At the DFT-LDA level, a 2D slab of Ti₂Sn₃S₆Se₄ (C2/m) (1-layer) (remark: doubtful: it includes the strain energy of another functional's geometry) shows a formation energy of -0.67 eV per atom. At the SevenNet-0 (machine-learned potential) level, CoPdNi₄ (P3m1) shows a formation energy of 0.07 eV per atom. According to HSE06 hybrid DFT, Ag6Ni2RhAu3 (Cmmm) has a formation energy of 0.17 eV per atom. According to MACE-MPA-0+D3(BJ) (machine-learned potential), a 2D slab of InAlS₃ (C2/m) (1-layer) has a formation energy of -0.77 eV per atom. According to OFR2, Y₄TeSe₂ (R3̄m) (remark: doubtful: it includes the strain energy of another functional's geometry) has a formation energy of -1.50 eV per atom. At the DFT-LDA level, CsTlZn₂Sb₂ (P3̄m1) (remark: doubtful: it includes the strain energy of another functional's geometry) shows a formation energy of -0.15 eV per atom. At the optB88-vdW level, WAlN₂ (P3m1) (remark: doubtful: it includes the strain energy of another functional's geometry) shows a formation energy of -0.96 eV per atom. At the r2SCAN meta-GGA level, V₁₂Mo₂SiGe (Fm3̄) shows a formation energy of -0.21 eV per atom. According to WC, Cs2CaI4 (I4/mmm) has a formation energy of -1.96 eV per atom. According to PBEsol+SOC, TiAgAl2 (I-4m2) has a formation energy of -0.19 eV per atom. At the GGA-PBEsol level, TiNb3C2As2 (P3m1) shows a formation energy of -0.83 eV per atom. According to MS-PBEl, BaCaRu₂O₆ (Pmn2₁) (remark: doubtful: it includes the strain energy of another functional's geometry) has a formation energy of -1.66 eV per atom. At the GGA-PBEsol level, Sc4As2PSe (P4/mmm) shows a formation energy of -1.56 eV per atom. According to DFT-LDA, Pb4SnSSe4 (I4/m) (remark: doubtful: it includes the strain energy of another functional's geometry) has a formation energy of -0.50 eV per atom. According to r2SCAN meta-GGA, In₂Ge (Fm3̄m) has a formation energy of 0.12 eV per atom. According to WC, Fe₄PdNi₇ (P1̄) (remark: doubtful: it includes the strain energy of another functional's geometry) has a formation energy of -0.02 eV per atom. At the MACE-MPA-0 (machine-learned potential) level, Al3GaSe3S2 (Cm) shows a formation energy of -0.68 eV per atom. According to HSE06 hybrid DFT, Y4In3GaAl8 (I4/mmm) has a formation energy of -0.46 eV per atom. At the r2SCAN meta-GGA level, LuWO₄ (C2/c) shows a formation energy of -2.89 eV per atom. According to GGA-PBEsol, BaLuCuS₃ (Cmcm) has a formation energy of -1.75 eV per atom. According to r2SCAN meta-GGA, SrAuGa₂Sn (Imm2) has a formation energy of -0.55 eV per atom. At the HSE06 hybrid DFT level, TaNb₃Ru₅Co (Cm) (remark: doubtful: it includes the strain energy of another functional's geometry) shows a formation energy of -0.33 eV per atom. According to HSE06 hybrid DFT, Ti₆Rh₇Al₁₆ (Fm3̄m) (remark: doubtful: it includes the strain energy of another functional's geometry) has a formation energy of -0.89 eV per atom. At the GAM level, Ba₄Zn₂AgAl (Pmm2) (remark: doubtful: it includes the strain energy of another functional's geometry) shows a formation energy of 0.20 eV per atom. According to SCAN, Al3GaPAs2Sb (P1) (remark: doubtful: it includes the strain energy of another functional's geometry) has a formation energy of -0.46 eV per atom. According to vdW-DF3-opt2, Ba₅As₂ (C2/c) has a formation energy of -0.78 eV per atom. According to GGA-PBEsol, TaIrCu₂Ni₂ (Imm2) has a formation energy of -0.22 eV per atom. At the optB86b-vdW level, Sn₂Te₅ (C2/m) (remark: doubtful: it includes the strain energy of another functional's geometry) shows a formation energy of -0.08 eV per atom. According to rVV10, TiSn3S3Se5 (Pm) has a formation energy of -0.55 eV per atom. At the PET-OMat-S (machine-learned potential) level, Ca₂Ir₂Ni (Immm) shows a formation energy of -0.34 eV per atom. According to GGA-PBEsol, MgCd4S5 (I-4) has a formation energy of -0.78 eV per atom. At the GGA-PBEsol level, BaSrSn₂O₄ (Pmm2) shows a formation energy of -2.02 eV per atom.